Computed values

DFT-r2SCAN predicts that PdYb2Ge6 [Cmce] has a colour CIELAB (L*) of 77, a colour CIELAB (a*) of 0.00, a colour CIELAB (b*) of -2 and a colour CIELAB (C*) of 2. r²SCAN+rVV10 gives C8H17NSSi [P-1] a mean Bader charge (N) of -1.27 e, a mean Bader charge (H) of 0.04 e, a mean Bader charge (Si) of 2.93 e, a mean Bader charge (C) of -0.28 e and a mean Bader charge (S) of -0.03 e.